DFT results

We ran r2SCAN-D4//ωB97X-D3(BJ) on the gas-phase DEA pathway of SeBr(NH2) with SeBr⁻ as the ionic fragment and NH2 as the neutral fragment (remark: not checked against measurements) and found that its Eth (thermochemical, 0 K) is 0.08 eV. When the reaction O-H* + (O)2AlMe* → (O)3Al* + CH4 (later ligand exchange; following O-H* + AlMe3 → O-AlMe2* + CH4 and then O-H* + O-AlMe2* → (O)2AlMe* + CH4; the grafted Al is bonded to two O and one OH of the surface) on non-crystalline SiO2 with 4.1 surface OH per nm² (1.45 nm² supercell) is calculated with transition-state theory on r2SCAN+rVV10 (remark: this method missed its lab check on barriers; one patch of a glass that a learned potential made), the lg(k/s⁻¹) at 100 °C is 0.5, the lg(k/s⁻¹) at 200 °C is 3.0, the lg(k/s⁻¹) at 300 °C is 4.6 and the lg(k/s⁻¹) at 400 °C is 5.8. When the gas-phase dissociation SiCl2(OEt) → SiCl(OEt) + Cl is calculated with B2GP-PLYP-D3(BJ)//ωB97X-D3(BJ) (remark: not checked against measurements), the energy required to break the bond at T = 0 K is 2.68 eV. When O(ads) on Rh(111) with an existing CHC coverage of 4.0 nm⁻² (supercell area of 1.01 nm²) is calculated with rev-vdW-DF2 (remark: the surface itself rearranges), the q_Bader(ads) is -0.74 e, the ΔWF on adsorption is 0.13 eV and the maximum harmonic vibrational wavenumber of the adsorbate is 492 cm-1. When the reaction [C2H5O]* + Hf(NMe2)4 → NMe2* + [C2H5O]Hf(NMe2)3 (Hf(NMe2)4 = tetrakis(dimethylamido)hafnium) at a full inhibitor layer of ethanol (bound by EtOH + OH* → C2H5O* + H2O; 4.1 per nm²), less one molecule per cell, on amorphous TiO2 with 4.1 OH per nm² (1.46 nm² cell, gas at 10 Pa) is calculated with transition-state theory on rev-vdW-DF2//r2SCAN+rVV10 (remark: not checked against measurements; in the adsorbed product the ligand only bridges to the surface; one patch of a glass that a learned potential made; with estimated vibrations), the Arrhenius activation energy for desorption of the gaseous product at 250 °C is 1.13 eV and the log10(k_des/s⁻¹) of the gaseous product at 250 °C is 11.2. We ran optB88-vdW//rev-vdW-DF2 on the elementary step AlH3* + * → AlH2* + H* on RuAl(100) with Al termination (remark: this method puts whole depositions too far uphill) and found that its reaction energy at infinite separation of the adsorbed species is 0.33 eV. When *MoOF3 → *MoOF2 + *F over Mo(110) is calculated with r2SCAN+rVV10//rev-vdW-DF2 (remark: the same calculation in rev-vdW-DF2 missed its lab check), the activation energy from the adsorbed reactant is 0.38 eV. When the aqueous conversion of [Ce(H2PO4)(H2O)8]³⁺ (tricapped trigonal prismatic, singlet, ligand bound by 1 phosphoryl O, protonated at phosphoryl O ×2) to [Ce(H3PO4)(OH)(H2O)6]³⁺ (square antiprismatic, singlet, ligand bound by 1 phosphoryl O, protonated at phosphoryl O ×3) (balanced by liquid water; ligand, in any protonation state: phosphate) is calculated with LC-ωPBE-D3(BJ)/SMD//B3LYP-D4 with no outer waters (remark: not checked against measurements), the ΔG°(25 °C) is -18.5 kJ/mol. We ran r²SCAN on an O atom (bonded to 1 In and 2 Zn; 3.03 Å from the defect) at interstitial H (charge -1; as a hydroxyl; nearest metals In at 2.6 Å, In at 2.6 Å, In at 3.2 Å, Ga at 3.3 Å and Zn at 3.7 Å) in amorphous In-Ga-Zn oxide (In:Ga:Zn = 3:1:1) (remark: not checked against measurements; a learned potential made the glass; metals trap two of the electrons, and in HSE06 such forms are almost never as stable as charge +1; without the cell's charged background, about 0.2 eV higher per unit of positive charge; with the core hole its sign may differ) and found that its initial-state O 1s core-level shift (CLS) from the mean O binding energy in the defect-free film is -0.53 eV and its initial-state contribution to the O 1s binding energy shift, referenced to the same atom with no defect present is 0.05 eV. When Rh5B4 (P6_3/mmc) (DFT-r2SCAN optimised crystal structure) is calculated with PBEsol + Boltzmann transport with a constant relaxation time (remark: the same calculation in r2SCAN missed its lab check on Hall coefficients for a constant mean free path; a component's sign depends on the scattering that is assumed), the ordinary RH at 295 K (H ∥ a, low-field limit, negative if electron-like) is 4.75 ×10⁻¹⁰ m³/C, the ordinary weak-field Hall coefficient at 295 K with the field along the c axis (negative for electron-like carriers) is -0.810 ×10⁻¹⁰ m³/C and the direction-averaged ordinary low-field Hall coefficient RH at 295 K (negative for electrons) is 2.90 ×10⁻¹⁰ m³/C. We ran optB88-vdW//r2SCAN+rVV10 on the reaction H2 → H* + H* on pristine Cu(100) (surface cell area 1.01 nm²) (remark: not checked against measurements) and found that its ΔE_rxn (separated reactants → adsorbed products) is -0.18 eV. When HCl adsorbed on β-Si3N4(0001) with 6.0 F and 6.0 NH per nm² (coverage 0.67 per nm², intact) is calculated with r2SCAN+rVV10, the substrate deformation energy E_def,sub is 0.02 eV, the E_def(adsorbate) is 0.00 eV, the interaction energy (E_int) of the distorted fragments, adsorbate and surface is -0.28 eV, the E_ads,nl (nonlocal dispersion part of the adsorption energy) is -0.12 eV, the change in vibrational zero-point energy (ZPE) due to adsorption is 0.04 eV and the maximum harmonic frequency of the adsorbate is 2882 cm-1. We ran HSE06 on r2SCAN+rVV10 geometries on a substrate-free Hf0.5Zr0.5O2 film with a thickness of 2 cation layers, cut parallel to the (111) plane of the polar Pca21 crystal (polarization along the c axis, alternating Hf/Zr layers, per 45 Å² surface cell: 4 adsorbed H2O per side, 1 H⁺ moved from the positive to the negative side) (remark: not checked against measurements; some molecules are loosely bound and turn easily; sensitive to the arrangement of H) and found that its E_vac(P+ face) − E_vac(P− face) is 1.07 eV and its ionization potential change ΔI compared with the bare slab (bulk valence band top to vacuum level, both faces averaged) is -1.57 eV. We ran binary-encounter-Bethe (BEB) theory on Hartree-Fock orbitals with an ωB97M-V threshold on gaseous SiClBrI2 (name: bromochlorodiiodosilane) (remark: not checked against measurements) and found that its maximum of the total ionization cross section σ_ion(E) for electron collisions is 19.2 Å² and its peak position of the electron-impact ionization cross section is 60 eV. When interstitial N in the stack Mo(110)/amorphous Al2O3/Mo(110), with 6.2 additional O/nm² (1.3 Å from the outermost electrode layer at interface 1, areal density 8.9×10¹³ cm⁻²) is calculated with PBEsol (remark: one site in one model; the defect moves or rebonds away from this site), the Bader charge transfer from defect to electrode, in electrons gained by the electrode is -1.11 and the Bader effective charge of the N atom (negative = electrons gained) is -1.50 e. We ran r2SCAN on HSE06 geometries on substitutional F on the O site (F_O) in HfSiO4 (I4_1/amd) (charge 0, spin 1/2, about Cs symmetry, nucleus: O with 1 Si at 1.61 Å and 2 Hf at 2.17 Å, 1.61 Å from the atom with the most spin) (remark: this charge is never the stable one) and found that its Voronoi spin population of the atom is 0.057 electrons. We ran PBEsol on HSE06 geometries on substitutional Al on the Zr site (Al_Zr) in monoclinic ZrO2 (charge 0, spin 1/2, about C1 symmetry, nucleus: Zr with 7 O at 2.05 to 2.32 Å, 2.32 Å from the atom with the most spin) (remark: a lower, rearranged state exists; the isotropic part is numerically unsure by about 3 MHz; the isotropic part lacks core polarization) and found that its ⁹¹Zr isotropic hyperfine coupling constant is 7.07 MHz. When the reaction N2(g) → N2* (addition to dangling bonds; one N atom bonds to each site) at an atom of a step's edge and the lower terrace's nearest (bare C and bare Si) on 4H-SiC(0001) with bilayer-height steps and H termination away from the reaction site (2.62 nm² supercell) is calculated with rev-vdW-DF2//r2SCAN+rVV10 (remark: not checked against measurements), the reaction energy relative to the separated reactants is -0.64 eV. When the solution-phase exchange [TaF2(OH)4]⁻ + HF ⇄ [TaOF3(OH)(H2O)]⁻ + H2O (solvent: water) is calculated with PBE0-D3(BJ)/SMD//B3LYP-D4 with 12 explicit outer waters (remark: not checked against measurements, and ωB97M-V/SMD's mean absolute error on binding constants is 1.8 log units), the log_10 K (25 °C) is 7.3. When an O atom (neighbours Ga at 1.85 Å (which has 4 O), Zn at 1.98 Å (4 O), Zn at 2.05 Å (3 O), Zn at 2.13 Å (3 O); 3.21 Å from the defect) at an O vacancy (charge +1; the missing O was bonded to 1 Ga and 3 Zn; nearest metals Zn at 2.0 Å, Zn at 2.1 Å, Zn at 2.3 Å, Zn at 3.0 Å and Ga at 3.0 Å) in Ga-Zn-O in the amorphous phase (Ga:Zn at. ratio 1:2) is calculated with HSE06 on r2SCAN geometries (remark: not checked against measurements; a learned potential made the glass; this form is never the stable one in HSE06), the Fermi contact coupling A_iso of ¹⁷O is -44.5 MHz, the principal value of A(¹⁷O) with the smallest magnitude is -32.2 MHz, the intermediate-magnitude principal value of the ¹⁷O hyperfine tensor is -32.5 MHz and the principal ¹⁷O hyperfine coupling constant of largest magnitude is -68.7 MHz. We ran scalar-relativistic MP2 on an isolated system of one neutral magnesium atom and one neutral tin atom (state: lowest found, energy reference: free atoms) (remark: not checked against measurements) and found that its E_int at R = 2 Å is 2.099 eV, its E_int at R = 2.2 Å is 0.480 eV and its E_int at R = 2.4 Å is -0.302 eV. We ran PBE0-D3(BJ)//ωB97X-D3(BJ) on the gas-phase dissociative ionization e⁻ + c-C4F7 → C4F6 (SMILES FC1(F)[C]C(F)(F)C1(F)F) + F⁺ + 2 e⁻ (parent molecule: heptafluorocyclobutyl radical) (remark: not checked against measurements) and found that its Eth (thermochemical, 0 K) is 22.66 eV. When a 4-atom Cu cluster on Si(100)-(2×1), with one NH2 and one H on each dimer, and every NH2 on the same side of the row (unreacted with the surface) is calculated with PBEsol (remark: the same calculation in r2SCAN+rVV10 missed its lab check; may include a change of the surface itself; an atom lies within the surface; rests on an intact structure that is metastable against reacting with the surface), the energy of the heaped or upright form less the flat-lying form is -0.12 eV. When the protolytic elimination of HBr from MoO2Br2 + N2H4 to form MoO2(NH2NH)Br in the gas phase is calculated with ωB97X-D3(BJ), the new Mo–N bond length in the first product is 1.94 Å, the BO_Mayer(Mo–N) of the new bond in product 1 is 1.23, the Hirshfeld atomic charge of molybdenum in product 1 is 0.84 e, the H-Br bond length in the second product (bond formed by the reaction) is 1.42 Å and the Mayer bond order of the new H-Br bond in the second product is 0.99. When Zr(NMe2)4 adsorbed on Ru(0001), with a full layer of H in fcc hollows (0.99 intact molecules per nm²) is calculated with r2SCAN+rVV10 (remark: partly dissociated, with a bond stretched by over 18%; a bond of the surface opens), the substrate deformation energy E_def,sub is 2.21 eV, the E_def(adsorbate) is 3.11 eV, the interaction energy (E_int) of the distorted fragments, adsorbate and surface is -7.00 eV and the E_ads,nl (nonlocal dispersion part of the adsorption energy) is -1.25 eV. When outward diffusion of N at the Si-terminated MnP-type RhSi(011) surface (axes b < a < c, 1.3 N atoms/nm², from its most stable site up to 2.15 Å deep to that on the surface) is calculated with BEEF-vdW + harmonic transition-state theory on rescaled rev-vdW-DF2 geometries and vibrations (remark: not checked against measurements), the common logarithm of the first-order rate constant (s⁻¹) at 200 °C is 7.4, the common logarithm of the first-order rate constant (s⁻¹) at 300 °C is 8.4 and the common logarithm of the first-order rate constant (s⁻¹) at 400 °C is 9.1. When Pca2₁ Hf0.5Zr0.5O2 with 6.25% Sc on cation sites, compensated by vacancies on 1.56% of O sites ((001) film, -2% biaxial strain, Hf15Zr15Sc2O63 SQS cell, homogeneous polarization switching with polar and spacer layers interchanged) is calculated with r²SCAN (remark: the same calculation in r2SCAN+rVV10 missed its lab check; real films switch at far lower fields), the intrinsic coercive field from the maximum slope of the switching path, forward is 11.8 MV/cm and the Ec (intrinsic, max. path slope, backward) is 11.0 MV/cm. We ran LAK on r2SCAN geometries on an O atom (neighbours Ga at 1.83 Å (which has 3 O), Ga at 1.88 Å (5 O), In at 2.13 Å (5 O); 3.09 Å from the defect) at an O vacancy (charge +1; the missing O was bonded to 2 Ga and 1 Zn; nearest metals Ga at 1.8 Å, Zn at 2.0 Å, In at 2.5 Å, Ga at 3.0 Å and Zn at 3.2 Å) in amorphous In-Ga-Zn-O (In:Ga:Zn = 2:3:1) (remark: a learned potential made the glass; it may ionize in a larger cell; this form is never the stable one in HSE06) and found that its s contribution to the local spin moment in the PAW sphere is 0.007 electrons and its p spin population ρp inside the atom's PAW sphere is 0.035 electrons. We ran PBE0-D3(BJ)//ωB97X-D3(BJ) on the gas-phase ion-pair formation e⁻ + GaCpMe2 → GaMe2⁺ + Cp⁻ + e⁻ (remark: not checked against measurements) and found that its Eth (thermochemical, 0 K) is 7.07 eV. We ran DD-PBE0 on HSE06 geometries on N on O's site next to interstitial H in alpha-Al2O3 (R-3c) (charge +1, spin 1/2, about C1 symmetry) and found that its total aluminum spin population is 0.03 electrons, its total hydrogen spin population is 0.03 electrons, its total nitrogen spin population is 0.69 electrons and its total oxygen spin population is 0.25 electrons. When the initial uptake of RuO4 after the inhibitor 1,3-dimethylimidazol-2-ylidene (100 Pa; a full layer wherever it stays) on bare Ru(0001) versus amorphous SiO2 with 4.1 OH per nm² (precursor at 10 Pa) is calculated with transition-state theory on rev-vdW-DF2//r2SCAN+rVV10 (no better than guessing on published processes) (remark: this method missed its lab check on sticking probabilities; first steps on ideal surfaces, not a film's selectivity; one patch of a glass that a learned potential made; the limits are for a further step that takes 1 s or no time; the slab has a lower form; this approach missed its lab check on selectivity; uptake on Ru(0001) may be too high; uptake on SiO2 may be too high), the lower limit of the common logarithm of the Ru(0001)-to-SiO2 uptake-rate ratio at 350 °C is 9.6 and the upper bound for the uptake rate on Ru(0001) relative to that on SiO2, as log10, at 350 °C is 21.9. We ran LDA on zb-AlN:Zn,Hf with Zn on 12.5% and Hf on 12.5% of cation sites (fully relaxed Al36Zn6Hf6N48 supercell, one special quasi-random structure) (remark: not checked against measurements) and found that its a-axis length is 4.431 Å.